DFT results

Task: estimate the r2SCAN result for orthorhombic BeO5Sr2Ti (space group Imma, no. 74).
Answer: magnetic moment 0.0 μB per atom

Task: estimate the PBEsol result for cubic AlLi2Ni (space group F-43m, no. 216).
Answer: magnetic moment 0.0 μB per atom

Q: What does r2SCAN give for monoclinic Ag2Br4Pb (space group C2/m, no. 12)?
A: The magnetic moment is 0.0 μB per atom.

Task: estimate the r2SCAN result for RbScH2O (space group P4/mmm).
Answer: magnetic moment 0.0 μB per atom

Q: What does r2SCAN give for orthorhombic CuScSe3Sr (space group Cmcm, no. 63)?
A: The magnetic moment is 0.0 μB per atom.

Task: estimate the r2SCAN result for cubic Ag3Pd (space group Pm-3m, no. 221).
Answer: magnetic moment 0.0 μB per atom

Task: estimate the HSE06 result for Rb2HfSb2O6 (space group R-3m).
Answer: magnetic moment 0.0 μB per atom

Task: estimate the HSE06 result for trigonal CaO6SnTe (space group P312, no. 149).
Answer: magnetic moment 0.0 μB per atom

Task: estimate the r2SCAN result for LiHg2SbF6 (space group P1).
Answer: magnetic moment 0.0 μB per atom

Q: What does r2SCAN give for TlSe-type In0.5Ga0.5Te?
A: The magnetic moment is 0.0 μB per atom.

Task: estimate the r2SCAN result for monoclinic BaHO3Sc (space group Pm, no. 6).
Answer: magnetic moment 0.0 μB per atom

Task: estimate the r2SCAN result for hexagonal SnSrTl (space group P63mc, no. 186).
Answer: magnetic moment 0.0 μB per atom

Q: What does r2SCAN give for monoclinic BrNaO2 (space group C2/c, no. 15)?
A: The magnetic moment is 0.0 μB per atom.

Task: estimate the r2SCAN result for tetragonal Be2Ir (space group I4/mmm, no. 139).
Answer: magnetic moment 0.0 μB per atom

Task: estimate the PBE result for trigonal B3SeTa2 (space group P-3m1, no. 164).
Answer: magnetic moment 0.0 μB per atom

Task: estimate the r2SCAN+rVV10 result for MgIn2Te4 (space group Pmn21).
Answer: magnetic moment 0.0 μB per atom